DFT results

crystal & system & theory & remark & result \\
\hline
unsupported (001) nanosheet comprising 6 cationic layers of orthorhombic Pca21-Hf$_{0.5}$Zr$_{0.5}$O$_{2}$ & polar axis c, Hf and Zr in alternate planes, 1×2 cell, with 1 × (OH⁻ added on the positive face and H⁺ added on the negative face) per 53 Å² cell & r²SCAN on r²SCAN+rVV10 geometries & not checked against measurements; includes the effect of the field from its faces' net charge; rough, as the bare film leaves this phase & energy change from the bare film (per pair of charges put on the faces, taking up H2O, negative if favorable) -0.517 eV \\
T-phase (P42/nmc) HfO$_{2}$ (110) film with 2 layers of metal ions and vacuum on both sides & indexed on a 3.6 × 3.6 × 5.2 Å cell, with 2 H2O taken up on each face per 26 Å² cell & LDA on r²SCAN+rVV10 geometries & the same calculation in r2SCAN+rVV10 missed its lab check; the bare film was held to its symmetry & energy change from the bare film (per H2O taken up, negative if favorable) -3.000 eV \\
a free-standing (001) film of 6 cation layers cut from polar orthorhombic (Pca21) ZrO2 & polar axis c, 1×2 cell, with 2 × (OH⁻ added on the positive face and H⁺ added on the negative face) per 53 Å² cell & HSE06 on r²SCAN+rVV10 geometries & not checked against measurements; rough, as the bare film leaves this phase & energy change from the bare film (per pair of charges put on the faces, taking up H2O, negative if favorable) -1.233 eV \\